Within r2SCAN meta-GGA, the (010) surface of Sc2Ga3AlN6 (Cmmm) (6.4 Å film) is found to have a surface energy of 0.94 J/m².

the (101) LaSc2In3 surface (P4/mmm) (10.3 Å thick) was studied in LDA (VWN) (remark: doubtful: it includes the strain energy of another functional's geometry), where its surface energy equals 1.25 J/m².

Within r2SCAN meta-GGA, the (100) K4H3F surface (I4/mmm) (11.0 Å thick) is found to have a surface energy of 0.17 J/m².

Within BEEF-vdW, the (001) Na2Li2HfO4 surface (C2/m) (12.2 Å thick) (remark: doubtful: it includes the strain energy of another functional's geometry) is found to have a surface energy of 0.50 J/m².

the (110) RhCu8 surface (I4/mmm) (5.4 Å thick) was studied in DFT (PBEsol), where its surface energy equals 1.87 J/m².

Within EAM (force field), the (11-20) surface of Co2Pt2Ni3 (R3m) (3.9 Å film) is found to have a surface energy of 2.48 J/m².

Within MS1, the (010) Ga2AlB2P5 surface (Cm) (3.5 Å thick) (remark: doubtful: it includes the strain energy of another functional's geometry) is found to have a surface energy of 0.67 J/m².

the (10-10) Zr2Fe3Si surface (P63/mmc) (12.8 Å thick) was studied in MACE-MPA-0 (machine-learned potential), where its surface energy equals 2.35 J/m².

Within HISS, the (110) Ge2C surface (I41/amd) (11.0 Å thick) (remark: doubtful: it includes the strain energy of another functional's geometry) is found to have a surface energy of 1.65 J/m².

The (010) surface of Cs2CaClI3 (Immm) (15.1 Å film) was studied in r²SCAN+D3(BJ) (remark: doubtful: it includes the strain energy of another functional's geometry), where its surface energy equals 0.20 J/m².

the (001) AgGaOS surface (P21/c) (11.6 Å thick) was studied in DFT-LDA (remark: doubtful: it includes the strain energy of another functional's geometry), where its surface energy equals 0.57 J/m².

Within r2SCAN meta-GGA, the (110) ordered Zr0.5Ti0.5Fe surface (P4/mmm) (10.7 Å thick) (remark: doubtful) is found to have a surface energy of 1.78 J/m².

Within DFT (PBEsol), the (11-20) Co2PdNi5 surface (R3m) (5.0 Å thick) is found to have a surface energy of 2.48 J/m².

the (10-10) Fe6Co5Ni surface (P-3m1) (6.9 Å thick) was studied in EAM (force field), where its surface energy equals 1.95 J/m².

the (100) BaMnRhP2 surface (I-4m2) (7.8 Å thick) was studied in HSE06 hybrid DFT (remark: doubtful: it includes the strain energy of another functional's geometry), where its surface energy equals 0.21 J/m².

the (100) orthorhombic perovskite bismuth indate surface (Pna21) (8.9 Å thick) was studied in MACE-MPA-0 (machine-learned potential), where its surface energy equals 0.72 J/m².

Within HSE06 hybrid DFT, the (010) surface of La2Mn2CGe2 (C2/m) (10.2 Å film) (remark: doubtful: it includes the strain energy of another functional's geometry) is found to have a surface energy of -0.13 J/m².

Within r²SCAN+SOC, the (101) NbGa surface (I41/amd) (10.7 Å thick) (remark: doubtful: it includes the strain energy of another functional's geometry) is found to have a surface energy of 2.42 J/m².

the (110) RuCuGa2 surface (P4/mmm) (6.6 Å thick) was studied in SevenNet-l3i5 (machine-learned potential), where its surface energy equals 1.10 J/m².

Within SevenNet-0 (machine-learned potential), the (10-10) Mg6MnGa2 surface (P-62m) (20.8 Å thick) (remark: not the ground state) is found to have a surface energy of 0.56 J/m².

the (11-20) ScNbC2 surface (P63/mmc) (4.8 Å thick) was studied in HSE03 (remark: doubtful: it includes the strain energy of another functional's geometry), where its surface energy equals 2.88 J/m².

the (010) Nb3WMo6 surface (P21/m) (8.9 Å thick) was studied in HSE06 hybrid DFT (remark: doubtful: it includes the strain energy of another functional's geometry), where its surface energy equals 3.08 J/m².

the (001) IrSbP surface (P21/c) (5.8 Å thick) was studied in r2SCAN meta-GGA, where its surface energy equals 1.31 J/m².

the (0001) FeCo4 surface (R-3m) (8.0 Å thick) was studied in DFT (PBEsol), where its surface energy equals 2.90 J/m².